DFT results

| Formula | Space group | System | Functional | Remark | Result |
|---|---|---|---|---|---|
| Sr3Au4Cu2 | C2/m, no. 12 | point defect Mn_Cu, 1/6 substitution | r²SCAN | - | ΔE_sub 0.46 eV |
| ZrTiN2 | P4mm, no. 99 | point defect C_N (site 3 of 6), 1/24 substitution | HSE06 | doubtful: it includes the strain energy of another functional's geometry | ΔE_sub 1.61 eV |
| Rb2PtTe2 | C2/m, no. 12 | point defect Bi_Pt, 1/7 substitution | HSE06 | - | computed largest gap near EF 0.862 eV; computed E_LUMO − E_HOMO 0.722 eV; total magnetization of the cell 1 Bohr magnetons; largest single-site spin moment (m_max) 0.358 Bohr magnetons |
| Ca3Pt2In3 | P31m | - | BLYP | - | DOS near EF (about ±0.4 eV) 0.557 states/eV per atom |
| V3Mn | Fm-3m, no. 225 | - | LDA | doubtful: it includes the strain energy of another functional's geometry | E_f -0.16 eV/atom |
| MnFe6Al5 | Cmmm, no. 65 | - | BLYP | - | computed bandgap 0.00 eV |
| Fe4CoAl5 | P4/mmm, no. 123 | point defect V_Al (q = 0) (site 2 of 3), 40-atom supercell | r²SCAN | doubtful | DOS near EF (about ±0.4 eV) 0.671 states/eV per atom |
| Mg3Pd4Al | I4/mmm | - | r²SCAN | - | lattice parameter a 4.398 angstrom; lattice constant c 12.63 angstrom |
| ScZn2Ga | P4/mmm | neutral Sc-on-Zn antisite, 32-atom cell | r²SCAN | - | average outward relaxation of the first-neighbor shell around the defect 0.073 angstrom; displacement d_max of the most displaced host atom 0.110 angstrom |
| Cu2HgI4 | P-42m | In substituting for Hg, 1 in 4 | GGA-PBEsol | doubtful | total magnetization of the cell 0.481 Bohr magnetons; largest single-site spin moment (m_max) 0.108 Bohr magnetons |
| KBa3Nb4O12 | P4/mmm, no. 123 | - | rev-vdW-DF2 | - | DOS near EF (about ±0.4 eV) 0.229 states/eV per atom |
| CaAgTl2Al | F222, no. 22 | - | GGA-PBEsol | - | average volume per atom 24.1 Å3/atom |
| W2Mo13 | P-1, no. 2 | - | MACE-MPA-0 (machine-learned potential) | - | frequency of the lowest Γ-point optical mode (negative values denote imaginary frequencies) 125.8 cm⁻¹ |
| Sr3Ga2O6 | I4/mmm, no. 139 | (101) face, 7.6 Å thick film | vdW-DF2 | doubtful: it includes the strain energy of another functional's geometry | surface energy γ 0.80 J m⁻² |
| GdZnSn2 | P4/nmm, no. 129 | - | GGA-PBEsol | - | frequency of the lowest Γ-point optical mode (negative values denote imaginary frequencies) 56.02 cm⁻¹ |
| Ru3NiAl6 | Amm2, no. 38 | (010) face, 8.6 Å thick film | EV93 | - | E_vac − EF 4.21 eV |